Relaxed structures from a DFT study of an adlayer of Cp on Si/Ti-terminated C54-TiSi2(131) (axes a < b < c)

They can include metastable forms and reference structures, such as a clean host or a free molecule. Learned potentials proposed many of the starting structures, and made any amorphous part.

A slab (C40H40Si80Ti40), relaxed in rev-vdW-DF2 with the first 60 atoms held:
200
Lattice="15.1954 0 0 -5.8496 12.1247 0 0 0 27.5" pbc="T T F"
Si 11.738 0.119 6.04
Si 14.413 0.924 6
Ti 1.853 1.734 6.02
Si 4.489 2.544 6.04
Si 7.165 3.349 6
Ti 9.801 4.159 6.02
Si 12.437 4.969 6.04
Si -0.084 5.774 6
Ti 2.553 6.584 6.02
Si 5.189 7.394 6.04
Si 7.864 8.199 6
Ti 10.5 9.009 6.02
Si -2.059 9.819 6.04
Si 0.616 10.623 6
Ti 3.252 11.434 6.02
Si 3.791 0.17 6.575
Ti 6.427 0.98 6.595
Si 9.063 1.79 6.615
Si 11.738 2.595 6.575
Ti -0.821 3.405 6.595
Si 1.815 4.215 6.615
Si 4.49 5.019 6.575
Ti 7.126 5.83 6.595
Si 9.763 6.64 6.615
Si -2.758 7.444 6.575
Ti -0.122 8.255 6.595
Si 2.514 9.065 6.615
Si 5.189 9.869 6.575
Ti 7.826 10.679 6.595
Si -4.734 11.49 6.615
Si 10.264 0.332 8.302
Ti 12.9 1.142 8.322
Si 0.341 1.952 8.342
Si 3.016 2.757 8.302
Ti 5.652 3.567 8.322
Si 8.288 4.377 8.342
Si 10.963 5.181 8.302
Ti -1.596 5.992 8.322
Si 1.04 6.802 8.342
Si 3.715 7.606 8.302
Ti 6.351 8.417 8.322
Si 8.988 9.227 8.342
Si -3.533 10.031 8.302
Ti -0.897 10.842 8.322
Si 1.74 11.652 8.342
Ti 2.279 0.388 8.898
Si 4.915 1.198 8.918
Si 7.59 2.002 8.878
Ti 10.226 2.812 8.898
Si 12.862 3.623 8.918
Si 0.342 4.427 8.878
Ti 2.978 5.237 8.898
Si 5.614 6.048 8.918
Si 8.289 6.852 8.878
Ti 10.925 7.662 8.898
Si -1.634 8.473 8.918
Si 1.041 9.277 8.878
Ti 3.677 10.087 8.898
Si 6.313 10.898 8.918
Si 8.988 11.702 8.878
Si 14.058 2.179 10.637
Ti 1.49 2.981 10.634
Si 6.808 4.558 10.634
Si -0.407 7.047 10.602
Ti 2.206 7.828 10.64
Si 7.515 9.421 10.594
Si 0.241 11.86 10.621
Ti 8.704 0.565 10.68
Si 11.344 1.331 10.688
Si 4.105 3.753 10.685
Ti 9.438 5.409 10.69
Si 12.087 6.225 10.656
Si 4.827 8.615 10.662
Ti 10.127 10.271 10.673
Si -2.454 11.077 10.715
Si 11.337 3.743 11.068
Si 4.134 6.238 11.115
Si -3.093 8.665 11.08
Si 4.793 11.11 11.114
Si 0.758 0.616 11.245
Si 3.414 1.403 11.199
Si 8.692 3.041 11.229
Si 1.488 5.454 11.159
Si 9.431 7.878 11.207
Si 2.145 10.307 11.188
Ti 7.453 11.898 11.199
Ti 6.08 2.191 11.316
Ti -1.13 4.671 11.262
Ti 6.789 7.005 11.275
Ti -0.494 9.506 11.36
Ti 5.234 4.833 12.843
Si 3.382 8.865 12.848
Ti 5.982 9.734 12.783
Si 9.819 1.611 12.934
Ti 12.515 2.46 12.893
Si 0.003 3.215 12.907
Si 2.638 4.014 12.889
Si 12.22 5.055 12.913
Ti -1.88 7.3 12.852
Si 0.778 8.008 12.934
Ti -1.26 12.076 12.896
Si 7.253 0.72 13.038
Si 7.957 5.471 13.04
Si 8.598 10.531 12.96
Si 10.432 6.55 13.081
Si -4.027 11.377 13.093
Si 7.968 8.131 13.218
Si -2.389 9.698 13.238
Si 11.748 0.091 13.289
Si 14.44 0.861 13.342
Si 4.443 2.417 13.4
Ti 2.747 6.483 13.438
Si 5.259 7.376 13.353
Si 0.168 5.704 13.502
Si 0.798 10.523 13.546
Ti 3.412 11.319 13.489
Si 7.177 3.237 13.657
Ti 1.811 1.705 13.854
Ti 10.098 3.99 13.861
Ti 10.311 8.944 14.022
H 5.928 9.693 14.723
H 12.843 2.744 14.923
H 5.108 4.928 14.879
C 4.717 5.997 14.931
H -2.276 7.162 14.924
C 5.578 10.768 14.939
H -0.233 9.207 15.141
C 11.841 3.191 15.164
H -1.096 4.777 15.327
H 3.429 10.125 15.296
H -1.879 11.293 15.331
C -0.53 5.718 15.395
C 0.136 10.224 15.394
H 12.303 5.374 15.524
H 2.556 5.619 15.519
C -1.363 6.933 15.502
H 6.711 6.885 15.486
C 5.631 7.022 15.489
H 10.635 1.349 15.58
C 7.09 2.973 15.614
C 11.623 4.541 15.614
C 3.431 6.28 15.557
C 4.226 10.852 15.551
H 7.967 2.321 15.701
C 10.757 2.417 15.685
C 0.821 2.655 15.81
H 0.045 3.405 15.81
H 8.945 6.76 15.798
H 7.704 9.145 15.846
H 7.515 11.528 15.788
C 0.582 1.262 15.887
C 2.227 2.866 15.871
H 2.76 3.809 15.907
C 9.423 7.721 15.95
C 8.773 8.975 15.937
C -0.971 11.066 15.898
C 6.442 11.425 15.922
C 1.84 0.607 15.972
H 14.791 0.816 15.979
H 5.722 1.236 15.953
C 2.84 1.597 15.981
H 3.893 1.408 16.068
C 9.75 9.974 16.128
H -3.823 11.677 16.085
C 5.927 2.275 16.185
H 7.849 5.045 16.166
C 10.802 7.941 16.165
H 9.538 11.028 16.211
H 11.552 7.176 16.306
C -4.181 9.341 16.268
C 9.928 3.263 16.432
C 7.128 4.257 16.353
C 10.432 4.577 16.358
C 4.911 7.797 16.438
C 3.593 7.35 16.473
H 1.983 9.566 16.526
H -3.228 9.817 16.486
C 1.074 10.159 16.527
C 0.346 5.79 16.581
C -0.998 7.641 16.621
C 4.338 11.467 16.804
H 1.058 5.027 16.883
H 10.036 5.436 16.888
H 9.083 2.959 17.035
H -1.425 8.58 16.968
H 5.323 8.617 17.025
C 5.69 11.829 17.017
H 2.794 7.741 17.099
C 5.358 3.057 17.155
C 6.092 4.298 17.238
C -0.708 11.429 17.192
C 0.062 6.929 17.284
H 3.509 11.639 17.49
C 0.57 10.874 17.577
H 4.504 2.798 17.78
H -1.341 12.043 17.833
H 11.919 0.251 17.879
H 5.835 5.138 17.885
H 0.534 7.245 18.213
H 1.028 10.991 18.559

A slab (C40H40Si80Ti40), relaxed in rev-vdW-DF2 with the first 60 atoms held:
200
Lattice="15.1954 0 0 -5.8496 12.1247 0 0 0 27.5" pbc="T T F"
Si 11.738 0.119 6.04
Si 14.413 0.924 6
Ti 1.853 1.734 6.02
Si 4.489 2.544 6.04
Si 7.165 3.349 6
Ti 9.801 4.159 6.02
Si 12.437 4.969 6.04
Si -0.084 5.774 6
Ti 2.553 6.584 6.02
Si 5.189 7.394 6.04
Si 7.864 8.199 6
Ti 10.5 9.009 6.02
Si -2.059 9.819 6.04
Si 0.616 10.623 6
Ti 3.252 11.434 6.02
Si 3.791 0.17 6.575
Ti 6.427 0.98 6.595
Si 9.063 1.79 6.615
Si 11.738 2.595 6.575
Ti -0.821 3.405 6.595
Si 1.815 4.215 6.615
Si 4.49 5.019 6.575
Ti 7.126 5.83 6.595
Si 9.763 6.64 6.615
Si -2.758 7.444 6.575
Ti -0.122 8.255 6.595
Si 2.514 9.065 6.615
Si 5.189 9.869 6.575
Ti 7.826 10.679 6.595
Si -4.734 11.49 6.615
Si 10.264 0.332 8.302
Ti 12.9 1.142 8.322
Si 0.341 1.952 8.342
Si 3.016 2.757 8.302
Ti 5.652 3.567 8.322
Si 8.288 4.377 8.342
Si 10.963 5.181 8.302
Ti -1.596 5.992 8.322
Si 1.04 6.802 8.342
Si 3.715 7.606 8.302
Ti 6.351 8.417 8.322
Si 8.988 9.227 8.342
Si -3.533 10.031 8.302
Ti -0.897 10.842 8.322
Si 1.74 11.652 8.342
Ti 2.279 0.388 8.898
Si 4.915 1.198 8.918
Si 7.59 2.002 8.878
Ti 10.226 2.812 8.898
Si 12.862 3.623 8.918
Si 0.342 4.427 8.878
Ti 2.978 5.237 8.898
Si 5.614 6.048 8.918
Si 8.289 6.852 8.878
Ti 10.925 7.662 8.898
Si -1.634 8.473 8.918
Si 1.041 9.277 8.878
Ti 3.677 10.087 8.898
Si 6.313 10.898 8.918
Si 8.988 11.702 8.878
Si 14.054 2.161 10.628
Si 6.809 4.561 10.644
Si -0.426 7.03 10.645
Si 7.528 9.417 10.585
Si 0.245 11.875 10.623
Ti 8.705 0.571 10.688
Si 11.353 1.35 10.681
Ti 1.467 3.009 10.673
Si 4.093 3.764 10.701
Ti 9.438 5.41 10.673
Si 12.041 6.197 10.69
Ti 2.19 7.832 10.659
Si 4.827 8.612 10.656
Ti 10.141 10.275 10.666
Si -2.432 11.096 10.713
Si -3.078 8.661 11.044
Si 11.354 3.793 11.121
Ti -1.163 4.637 11.138
Si 4.119 6.241 11.12
Si 4.8 11.104 11.107
Si 0.773 0.62 11.231
Si 3.405 1.424 11.209
Si 8.707 3.049 11.219
Si 1.441 5.476 11.236
Si 9.427 7.886 11.219
Si 2.146 10.315 11.191
Ti 7.462 11.889 11.198
Ti 6.079 2.204 11.315
Ti 6.798 7.005 11.263
Ti -0.47 9.509 11.34
Ti 6.009 9.7 12.772
Si 9.817 1.614 12.918
Ti 12.515 2.417 12.862
Si 2.657 4.049 12.914
Ti 5.254 4.853 12.851
Ti -1.937 7.312 12.863
Si 3.37 8.885 12.863
Si 8.618 10.514 12.946
Ti -1.243 12.119 12.905
Si -0.02 3.368 12.987
Si 8.017 5.487 13.046
Si 10.593 6.507 12.971
Si 0.726 7.98 12.962
Si 7.259 0.769 13.081
Si 12.48 5.027 13.07
Si -2.35 9.763 13.149
Si -4.021 11.419 13.085
Si 11.733 0.036 13.235
Si 8.002 8.093 13.242
Si 14.491 0.897 13.288
Si 5.234 7.381 13.287
Si 4.469 2.453 13.42
Ti 2.74 6.519 13.469
Si 0.8 10.545 13.537
Ti 3.407 11.332 13.488
Si 7.171 3.286 13.745
Ti 10.232 3.996 13.789
Ti 1.798 1.753 13.858
Si -0.026 5.801 13.92
Ti 10.436 8.948 13.89
H 5.946 9.674 14.723
H 12.337 1.822 14.938
H 5.185 5.052 14.895
C 4.803 6.123 14.932
C 5.615 10.757 14.908
C 11.685 2.694 15.144
H -2.004 4.349 15.212
H -0.316 9.333 15.221
C 12.153 4.032 15.291
H 3.474 10.159 15.347
H -1.888 11.451 15.26
C 0.105 10.348 15.391
C 5.703 7.122 15.538
H 6.785 7.06 15.451
C 4.279 10.892 15.54
H 2.685 5.663 15.572
C 3.505 6.388 15.569
C 10.383 2.621 15.726
C 7.138 3.157 15.722
H 9.484 6.66 15.717
H 7.584 11.515 15.667
H 9.808 1.709 15.843
C 0.772 2.693 15.798
H -0.027 3.417 15.762
C 9.871 7.665 15.839
H 1.016 7.896 15.835
C -0.985 11.243 15.841
C 6.509 11.469 15.821
C 0.585 1.293 15.889
H 8.064 2.595 15.898
C 2.169 2.955 15.865
H 2.674 3.912 15.902
C 11.137 4.778 15.94
H -3.079 7.421 15.919
C 11.234 8.055 15.928
C 9.077 8.836 15.913
H 7.991 8.884 15.926
C 1.866 0.687 15.991
H -0.382 0.806 15.974
C 2.831 1.713 15.988
C 0.141 5.83 16.035
C 9.94 9.945 16.041
H 5.849 1.355 16.062
H 3.894 1.578 16.075
C -3.92 9.465 16.059
H -3.77 11.768 16.14
C 10.074 3.903 16.236
H 1.053 5.236 16.152
H 7.71 5.315 16.199
H -3.006 10.029 16.216
H 9.611 10.966 16.16
C 6.016 2.398 16.305
H 11.242 5.794 16.279
C 0.272 7.272 16.316
C 7.066 4.468 16.416
C 3.666 7.425 16.515
C 4.988 7.877 16.486
C 1.053 10.36 16.524
H 1.97 9.777 16.567
C 4.422 11.611 16.732
H 9.208 4.163 16.831
C 5.779 11.98 16.888
C -0.923 5.392 16.968
H 5.397 8.687 17.09
C -0.728 11.66 17.12
C 5.387 3.16 17.248
H -1.206 4.36 17.162
C -0.679 7.654 17.221
H 2.877 7.79 17.172
C 6.032 4.452 17.304
H 3.611 11.843 17.423
C 0.551 11.133 17.532
C -1.406 6.476 17.642
H -0.849 8.666 17.587
H 4.484 0.169 17.736
H 12.03 0.46 17.701
H 4.541 2.864 17.868
H 5.716 5.286 17.931
H -2.187 6.46 18.401
H 1.013 11.306 18.504

A slab (C40H40Si80Ti40), relaxed in rev-vdW-DF2 with the first 60 atoms held:
200
Lattice="15.1954 0 0 -5.8496 12.1247 0 0 0 27.5" pbc="T T F"
Si 11.738 0.119 6.04
Si 14.413 0.924 6
Ti 1.853 1.734 6.02
Si 4.489 2.544 6.04
Si 7.165 3.349 6
Ti 9.801 4.159 6.02
Si 12.437 4.969 6.04
Si -0.084 5.774 6
Ti 2.553 6.584 6.02
Si 5.189 7.394 6.04
Si 7.864 8.199 6
Ti 10.5 9.009 6.02
Si -2.059 9.819 6.04
Si 0.616 10.623 6
Ti 3.252 11.434 6.02
Si 3.791 0.17 6.575
Ti 6.427 0.98 6.595
Si 9.063 1.79 6.615
Si 11.738 2.595 6.575
Ti -0.821 3.405 6.595
Si 1.815 4.215 6.615
Si 4.49 5.019 6.575
Ti 7.126 5.83 6.595
Si 9.763 6.64 6.615
Si -2.758 7.444 6.575
Ti -0.122 8.255 6.595
Si 2.514 9.065 6.615
Si 5.189 9.869 6.575
Ti 7.826 10.679 6.595
Si -4.734 11.49 6.615
Si 10.264 0.332 8.302
Ti 12.9 1.142 8.322
Si 0.341 1.952 8.342
Si 3.016 2.757 8.302
Ti 5.652 3.567 8.322
Si 8.288 4.377 8.342
Si 10.963 5.181 8.302
Ti -1.596 5.992 8.322
Si 1.04 6.802 8.342
Si 3.715 7.606 8.302
Ti 6.351 8.417 8.322
Si 8.988 9.227 8.342
Si -3.533 10.031 8.302
Ti -0.897 10.842 8.322
Si 1.74 11.652 8.342
Ti 2.279 0.388 8.898
Si 4.915 1.198 8.918
Si 7.59 2.002 8.878
Ti 10.226 2.812 8.898
Si 12.862 3.623 8.918
Si 0.342 4.427 8.878
Ti 2.978 5.237 8.898
Si 5.614 6.048 8.918
Si 8.289 6.852 8.878
Ti 10.925 7.662 8.898
Si -1.634 8.473 8.918
Si 1.041 9.277 8.878
Ti 3.677 10.087 8.898
Si 6.313 10.898 8.918
Si 8.988 11.702 8.878
Si 14.051 2.179 10.604
Si 6.813 4.611 10.587
Ti 9.441 5.388 10.603
Si -0.45 6.991 10.64
Si 7.477 9.481 10.637
Ti 10.149 10.253 10.623
Si 0.236 11.82 10.641
Ti 8.693 0.561 10.706
Si 11.337 1.359 10.698
Ti 1.508 2.995 10.651
Si 4.117 3.785 10.679
Si 12.057 6.169 10.674
Ti 2.191 7.823 10.674
Si 4.809 8.669 10.704
Si -2.427 11.039 10.693
Si 0.751 0.626 11.093
Si 3.441 1.387 11.116
Ti 6.103 2.199 11.092
Si 4.135 6.278 11.148
Si 9.403 7.865 11.123
Si -3.128 8.648 11.129
Si 8.692 3.051 11.241
Si 11.35 3.819 11.202
Si 4.825 11.132 11.172
Ti -1.164 4.607 11.349
Si 1.445 5.461 11.262
Ti 6.776 7.097 11.284
Si 2.106 10.287 11.311
Ti 7.47 11.96 11.322
Ti -0.491 9.449 11.399
Ti 5.318 4.859 12.809
Si 7.905 5.529 12.839
Si 10.548 6.382 12.841
Ti 12.592 2.368 12.855
Si 2.661 4.059 12.9
Ti -2.038 7.207 12.871
Si 3.427 8.847 12.884
Si 8.664 10.405 12.899
Si -3.985 11.325 12.854
Ti -1.368 12.123 12.923
Si 7.133 0.807 13.019
Si 9.841 1.661 12.996
Si 0.11 3.089 12.982
Si 0.661 7.838 12.957
Ti 5.945 9.764 13.028
Si 4.623 2.543 13.152
Si 11.651 0.127 13.446
Si 7.119 3.18 13.37
Si 12.352 4.806 13.447
Si 8.095 8.044 13.352
Ti 10.595 8.864 13.386
Si -2.171 9.726 13.388
Si 14.742 0.678 13.468
Si 5.321 7.256 13.505
Si 0.723 10.649 13.517
Ti 3.3 11.371 13.467
Si -0.161 5.57 13.737
Ti 2.734 6.516 13.665
Ti 2.184 1.669 13.774
Ti 9.695 4.099 13.869
H 12.47 2.445 14.809
H -2.316 7.226 14.851
C -2.736 8.297 14.928
H 3.415 5.126 14.989
C 12.595 1.335 15.063
H 1.723 7.392 15.181
C 7.557 8.14 15.218
C 7.255 9.6 15.211
H -1.886 11.684 15.162
C 14.017 0.91 15.292
H 10.304 7.697 15.293
C 3.368 0.457 15.376
H -0.534 1.793 15.413
C 6.207 7.469 15.373
H 3.476 10.069 15.443
H 8.032 10.344 15.364
C 11.106 8.421 15.504
C 1.242 10.417 15.506
C 3.872 1.772 15.606
H 4.923 2.054 15.586
C 5.271 8.549 15.636
H 1.032 9.341 15.58
C 5.901 9.793 15.553
C 1.986 0.451 15.741
C -0.172 5.293 15.732
H -0.848 9.22 15.722
C 2.668 10.745 15.728
C 8.265 3.871 15.847
C 8.807 5.178 15.834
C 3.356 5.893 15.794
H 8.225 6.083 15.81
C -1.928 9.212 15.752
H 5.448 10.739 15.825
H -4.492 11.694 15.76
H 7.207 3.624 15.872
H 0.863 4.942 15.897
H 6.112 6.548 15.948
C 2.494 7.033 15.898
H 4.234 8.38 15.911
H 9.204 1.876 15.965
C 2.795 2.588 16.018
C 9.336 2.951 15.956
H -1.209 3.278 15.989
C 10.216 5.074 15.967
H 8.315 7.843 15.957
C 1.648 1.768 16.142
C 10.535 3.696 16.054
H 10.929 5.888 16.068
C 11.879 0.903 16.221
H 11.527 3.304 16.215
H 2.85 3.632 16.304
C -1.166 4.323 16.267
H 10.841 1.124 16.421
H 0.064 7.461 16.404
C 0.522 11.324 16.4
C 14.006 0.14 16.544
C -0.476 6.529 16.5
H -0.554 11.361 16.52
H 0.727 2.105 16.604
C -4.036 9.276 16.62
C 2.74 11.759 16.665
C -2.727 9.758 16.767
C 7.266 0.023 17.041
C 3.995 5.723 17.038
H 9.022 11.798 17.008
H 9.502 0.018 17.114
C 12.737 0.179 17.081
C -1.913 4.922 17.239
C 2.607 7.542 17.204
H 4.715 4.943 17.281
H 10.311 9.517 17.261
C -1.503 6.302 17.363
H -2.395 10.459 17.531
H 2.081 8.409 17.601
H 7.017 0.824 17.736
H 12.51 4.447 17.842
C 3.531 6.737 17.9
H -1.944 7.035 18.039
H 6.58 11.836 18.017
H 3.859 6.894 18.927

A slab (C50H50Si80Ti40), relaxed in rev-vdW-DF2 with the first 60 atoms held:
220
Lattice="15.1954 0 0 -5.8496 12.1247 0 0 0 27.5" pbc="T T F"
Si 11.738 0.119 6.04
Si 14.413 0.924 6
Ti 1.853 1.734 6.02
Si 4.489 2.544 6.04
Si 7.165 3.349 6
Ti 9.801 4.159 6.02
Si 12.437 4.969 6.04
Si -0.084 5.774 6
Ti 2.553 6.584 6.02
Si 5.189 7.394 6.04
Si 7.864 8.199 6
Ti 10.5 9.009 6.02
Si -2.059 9.819 6.04
Si 0.616 10.623 6
Ti 3.252 11.434 6.02
Si 3.791 0.17 6.575
Ti 6.427 0.98 6.595
Si 9.063 1.79 6.615
Si 11.738 2.595 6.575
Ti -0.821 3.405 6.595
Si 1.815 4.215 6.615
Si 4.49 5.019 6.575
Ti 7.126 5.83 6.595
Si 9.763 6.64 6.615
Si -2.758 7.444 6.575
Ti -0.122 8.255 6.595
Si 2.514 9.065 6.615
Si 5.189 9.869 6.575
Ti 7.826 10.679 6.595
Si -4.734 11.49 6.615
Si 10.264 0.332 8.302
Ti 12.9 1.142 8.322
Si 0.341 1.952 8.342
Si 3.016 2.757 8.302
Ti 5.652 3.567 8.322
Si 8.288 4.377 8.342
Si 10.963 5.181 8.302
Ti -1.596 5.992 8.322
Si 1.04 6.802 8.342
Si 3.715 7.606 8.302
Ti 6.351 8.417 8.322
Si 8.988 9.227 8.342
Si -3.533 10.031 8.302
Ti -0.897 10.842 8.322
Si 1.74 11.652 8.342
Ti 2.279 0.388 8.898
Si 4.915 1.198 8.918
Si 7.59 2.002 8.878
Ti 10.226 2.812 8.898
Si 12.862 3.623 8.918
Si 0.342 4.427 8.878
Ti 2.978 5.237 8.898
Si 5.614 6.048 8.918
Si 8.289 6.852 8.878
Ti 10.925 7.662 8.898
Si -1.634 8.473 8.918
Si 1.041 9.277 8.878
Ti 3.677 10.087 8.898
Si 6.313 10.898 8.918
Si 8.988 11.702 8.878
Si 14.052 2.163 10.619
Si 6.814 4.582 10.6
Ti 9.467 5.395 10.604
Si 12.098 6.207 10.646
Si -0.444 7.028 10.615
Ti 2.227 7.849 10.647
Si 7.498 9.44 10.646
Ti 10.147 10.268 10.636
Si 0.246 11.846 10.618
Ti 8.722 0.56 10.662
Si 11.352 1.332 10.679
Ti 1.476 3.003 10.658
Si 4.126 3.797 10.657
Si 4.856 8.644 10.696
Si -2.436 11.047 10.69
Si 3.378 1.365 11.075
Si 11.354 3.78 11.086
Si 0.725 0.622 11.249
Ti 6.104 2.208 11.227
Si 8.703 3.044 11.196
Si 1.466 5.492 11.178
Si 4.135 6.272 11.158
Si 9.389 7.88 11.152
Si -3.152 8.681 11.162
Si 4.82 11.11 11.207
Ti -1.114 4.623 11.262
Ti 6.801 7.013 11.302
Ti -0.49 9.48 11.325
Si 2.128 10.317 11.276
Ti 7.473 11.915 11.282
Ti 12.5 2.481 12.847
Si 0.724 7.893 12.847
Ti 4.538 0.079 12.86
Si 7.218 0.725 12.906
Si 9.808 1.627 12.911
Si 2.486 4.142 12.932
Ti 5.321 4.946 12.85
Si 8 5.34 12.853
Si 10.44 6.509 12.882
Ti -1.927 7.386 12.86
Si 3.422 8.899 12.863
Si -3.916 11.316 12.87
Si 4.349 2.673 12.975
Si 0.007 3.124 12.977
Si 12.352 5.094 13
Ti 6.059 9.766 12.968
Si 8.571 10.358 12.991
Si 11.664 0.129 13.342
Si 14.422 0.865 13.513
Si 5.334 7.396 13.515
Si 7.999 7.913 13.454
Si -2.031 9.849 13.505
Si 0.625 10.515 13.54
Ti 10.577 8.907 13.636
Ti 2.069 1.668 13.658
Si 7.001 3.142 13.702
Ti 10.129 4.052 13.692
Si -0.131 5.605 13.717
Ti 2.691 6.56 13.651
Ti 3.264 11.359 13.683
C 7.689 10.704 14.767
C 6.224 11.051 14.936
H 12.571 2.5 15
H 3.565 5.281 14.991
H 11.344 7.59 14.999
H 2.575 7.958 15.05
H 9.952 10.11 15.014
H 4.467 0.229 15.052
H 8.334 0.392 15.106
H 3.384 9.821 15.149
H 5.578 10.152 15.097
C 3.564 0.858 15.19
C 11.702 3.177 15.155
H 8.209 6.033 15.224
C 8.374 12.001 15.223
C 11.768 4.599 15.336
H 12.664 5.219 15.313
C 6.042 6.681 15.282
H -1.418 8.103 15.277
H 0.94 8.785 15.327
C -1.233 9.198 15.309
C 3.53 2.271 15.43
H 4.369 2.962 15.394
H 5.693 5.635 15.395
C 7.519 6.852 15.432
C 0.221 9.603 15.389
H 7.939 9.87 15.443
C 2.301 0.337 15.583
H -0.429 2.982 15.65
H -3.791 11.411 15.65
H 9.382 11.793 15.573
H 10.135 1.713 15.749
H 8.011 2.488 15.695
C 6.939 2.738 15.666
C 10.442 2.747 15.651
C -0.174 5.239 15.694
H 6.303 0.562 15.778
C 10.525 5.034 15.849
H 0.933 5.292 15.794
C 3.071 5.84 15.817
C 2.457 7.146 15.808
C 10.954 8.198 15.85
C 10.284 9.454 15.849
C 2.238 2.61 15.874
C 3.027 11.956 15.902
C 1.492 1.419 15.992
C 3.391 10.574 15.963
C 9.736 3.893 16.083
H 10.253 6.045 16.119
C 6.221 11.985 16.11
C 6.256 1.546 16.231
H 1.896 3.596 16.151
C -0.611 3.906 16.189
C 13.295 0.401 16.264
C 5.487 7.616 16.272
H 0.501 1.365 16.419
H 4.428 7.785 16.426
C -1.861 9.882 16.422
C 7.741 7.707 16.532
H 8.798 3.921 16.616
H 7.011 4.821 16.644
C 0.334 10.439 16.562
H 11.188 0.075 16.705
C 6.636 3.804 16.67
C -0.718 6.175 16.724
H -2.908 9.86 16.677
H -0.517 7.238 16.761
H 1.26 10.853 16.948
H 13.555 1.15 17.013
H 8.708 7.924 16.972
C 6.508 8.226 16.975
C 3.081 5.384 17.143
C 2.102 7.452 17.14
C -0.921 10.621 17.13
C 8.916 0.343 17.227
C 11.177 7.839 17.195
C 10.085 9.853 17.19
C 3.688 10.268 17.299
C 5.693 1.862 17.427
C -1.245 4.046 17.386
H 8.647 1.35 17.535
H 3.469 4.428 17.479
H 11.705 6.951 17.528
H 1.64 8.374 17.476
H 9.569 10.753 17.518
C 5.919 3.264 17.693
C -1.308 5.451 17.718
H 6.38 8.989 17.744
H 3.999 9.304 17.684
C 2.481 6.374 17.949
H 13.532 3.243 17.993
C 10.635 8.852 18.012
H -1.147 11.226 18.007
H 5.159 1.183 18.088
C 3.477 11.432 18.073
H 5.594 3.798 18.586
H -1.72 5.858 18.642
H 2.299 6.292 19.02
H 10.645 8.86 19.101
H 3.637 11.515 19.147
